DFT results

crystal, space group, theory, remark, energy of mixing from Mo2S3Te and Mo2S3Se in the Cm structure [meV/atom]
ordered MoS₁.₅Te₀.₂₅Se₀.₂₅, P1, optB88-vdW, doubtful: it includes the strain energy of another functional's geometry, 0.342